Simulation summary

Crystal, Symmetry, Case, Method, Remark, Result
(001)-oriented Pb4SSe2Te surface, "C2/m, no. 12", 7.1 Å thick film, PBEsol, doubtful: the cell's symmetry or starting geometry may have kept it from a lower structure, computed lowest direct bandgap 0.355 eV
Fe10O11, "P-1, no. 2", -, HSE06, not the ground state, electronic density of states near the Fermi level (within about 0.4 eV) 0.019 states/eV per atom; highest spin magnetic moment among all atomic sites 3.957 Bohr magnetons
Cs3IrH6, Fm-3m, "(110) surface, 12.7 Å film", PBEsol, -, VBM depth below vacuum 3.23 eV
Zn3Au3Ca, -, "thin (0001)-oriented layer, thickness t ≈ 10 Å (ordered-cell indices), La substitution at the outermost Ca sites", HSE06, -, computed band-gap energy 0.00 eV